r2SCAN on HSE06 geometries predicts that Ge on Al's site next to Li on Al's site in wurtzite AlN (P63mc) (charge 0, spin 1/2, about Cs symmetry, nucleus: Al with 4 N at 1.87 to 1.90 Å, 1.89 Å from the atom with the most spin) (remark: the isotropic part lacks core polarization) has a ²⁷Al isotropic hyperfine coupling constant of -26.3 MHz and a ²⁷Al anisotropic hyperfine constant b (A∥ = a + 2b) of 0.83 MHz. PBEsol on HSE06 geometries predicts that a Zr–Mg defect pair (Zr_Al–Mg_Al) in sapphire (alumina) (charge +1, spin 1/2, about C1 symmetry, nucleus: Al with 6 O at 1.85 to 1.96 Å, 1.94 Å from the atom with the most spin) (remark: the isotropic part lacks core polarization) has a ²⁷Al isotropic hyperfine coupling constant of -10.8 MHz and a ²⁷Al anisotropic hyperfine constant b (A∥ = a + 2b) of 0.56 MHz.